Calculated properties

## HfTiNbN₃ (Imm2), (010) surface, 6.5 Å film
PET-OMat-S (machine-learned potential) results
surface energy per unit area: 1.09 J m⁻²

## TaNb3 (Fm-3m), (110) surface, 7.0 Å film
GGA-PBE results
surface energy per unit area: 2.17 J m⁻²